Task: estimate the WC result for a (1 1 0)-oriented MgAu8Al2 surface (C2/m) (7.7 Å thin film) (remark: doubtful).
Answer: average DOS within approximately ±0.2 eV of the Fermi level 0.288 states/eV per atom

Task: estimate the PET-MAD-S 1.6 (machine-learned potential) result for substitutional rubidium on the barium site in Ba2Nb5O9 (P4/mmm) (1 out of 4).
Answer: ΔE_sub 1.87 eV

Task: estimate the r²SCAN result for substitutional lead on the iridium site (site 2 of 2) in TaIr (Pmma) (1 out of 12).
Answer: ΔE_sub 3.12 eV

Q: What does PBEsol give for substitutional selenium on the bromine site in hexagonal LaBr3 (P63/m) (1 out of 18)?
A: The total magnetization of the cell is 1 μ_B and the max. atomic spin moment ms is 0.538 μ_B.